- BeHgS2 in #160: r²SCAN bulk modulus 70 GPa